CH3 adsorbed on Al-terminated θ-CuAl2(001) precovered with 3.8 (Cp) per nm², 1.83 nm² cell by rev-vdW-DF2 (remark: the surface itself rearranges; the search may have missed a lower arrangement of the layer) → shortest C-Al distance (adsorbate C, surface Al) 1.99 Å, longest carbon-hydrogen bond length in the adsorbate 1.10 Å